{"formula": "bare tungsten(110)", "case": "reaction WOCl4 → WOCl3* + Cl* at a full inhibitor layer of butanethiol (bound by BuSH → C4H9* + S* + ½ H2; 2.7 per nm²), less one molecule per cell,, surface cell area 1.48 nm²", "xc": "r²SCAN+rVV10", "remark": "an unconfirmed saddle", "reacting W-Cl distance at the transition state (shorter of two) [Å]": 2.58, "reacting W-Cl distance at the transition state (longer of two) [Å]": 2.91}